Calculated properties

At the GGA-PBEsol level, MnFeAlAs (P2_1) shows a magnetic moment of 0.77 μB/atom.

In the lab, unstrained CoAl (Pm-3m) shows a band gap of 0 eV (metallic, no gap). At the GGA-PBEsol level, CoAl (P213) (+0.5% uniaxial strain along [001]) shows a calculated band gap of 0.00 eV.